First-principles data

crystal	system	theory	d(W–O) at the TS (bond formed) [Å]	d(F–W) at the TS (bond formed) [Å]	transition-state interatomic distance of the W–F bond broken in the reaction [Å]	lower limit of the transition-state imaginary frequency [cm⁻¹]
clean monoclinic WO$_{3}$(001)	reaction WF6 → WF5* + F* (dissociative adsorption), A = 1.08 nm² per surface cell	r2SCAN+rVV10	1.90	1.95	2.76	47